Computed values

compound  space group  case  theory  average distance from the impurity site to the 16 nearest atoms [Å]  ΔV_atom/V_atom [%]
In₃CuSr  I4mm, no. 107  La_Sr, 1 in 5  DFT-r2SCAN  3.597  -0.902
Au₃BaSi  C2/m, no. 12  Hf_Ba, 1 in 6  DFT-PBEsol  3.280  -1.192
Ga₂Zn₂Y  I4/mmm, no. 139  La_Y, 20% La  DFT-r2SCAN  3.280  1.936